| crystal | case | theory | remark | thermochemical onset at 0 K [eV] |
|---|---|---|---|---|
| dissociative attachment of a free electron to SOCl<sub>2</sub> (gas phase, products SCl<sub>2</sub>⁻ and O) | - | PBE0-D3(BJ)//ωB97X-D3(BJ) | not checked against measurements | 2.28 |
| gas-phase dissociative ionization e⁻ + Mo(tBu)F5 → Mo(tBu)F4 + F⁺ + 2 e⁻ | - | ωB97M-V//ωB97X-D3(BJ) | not checked against measurements | 20.65 |
| gas-phase reaction e + AlH<sub>2</sub>(SiH<sub>3</sub>) → AlH(SiH<sub>3</sub>) + H⁺ + 2e | - | ωB97M-V//ωB97X-D3(BJ) | not checked against measurements | 16.99 |
| gas-phase reaction e + NbF<sub>2</sub>Cl<sub>2</sub> → NbF<sub>2</sub>Cl + Cl⁺ + 2e | - | B2GP-PLYP-D3(BJ)//ωB97X-D3(BJ) | not checked against measurements | 17.00 |
| gas-phase dissociative ionization e⁻ + AsH2(NHMe) → AsH(NHMe)⁺ + H + 2 e⁻ | - | B2GP-PLYP-D3(BJ)//ωB97X-D3(BJ) | not checked against measurements | 9.75 |
| gas-phase dissociative electron attachment e⁻ + InBr3(NHMe2) → InBr2(NHMe2) + Br⁻ | - | r²SCAN-D4//ωB97X-D3(BJ) | not checked against measurements | 0.15 |
| gas-phase ion-pair formation e⁻ + Rh(acac) → Rh⁺ + acac⁻ + e⁻ | acac: acetylacetonato | ωB97M-V//ωB97X-D3(BJ) | not checked against measurements; a ground state's spin is unsure; spin-contaminated; an atom's spin-orbit lowering may be too small | 7.86 |
| gas-phase dissociative ionization e⁻ + ZnEt(SH) → ZnEt⁺ + SH + 2 e⁻ | - | ωB97M-V//ωB97X-D3(BJ) | not checked against measurements | 10.65 |
| WCl<sub>2</sub>(OH)⁺ + Cl + 2e⁻ channel in electron ionization of gaseous WCl<sub>3</sub>(OH) | - | B2GP-PLYP-D3(BJ)//ωB97X-D3(BJ) | not checked against measurements; a ground state's spin is unsure | 11.40 |
| the gas-phase dissociative ionization e⁻ + RuCpH(CO) → RuH(CO) + Cp⁺ + 2 e⁻ | - | r²SCAN-D4//ωB97X-D3(BJ) | not checked against measurements | 11.84 |
| gas-phase reaction e + NiCl(NH<sub>2</sub>) → Ni(NH<sub>2</sub>) + Cl⁺ + 2e | - | CCSD(T)//ωB97X-D3(BJ) | not checked against measurements; spin-contaminated | 17.10 |
| the gas-phase dissociative ionization e⁻ + HOF → OF + H⁺ + 2 e⁻ | - | r²SCAN-D4//ωB97X-D3(BJ) | not checked against measurements | 17.59 |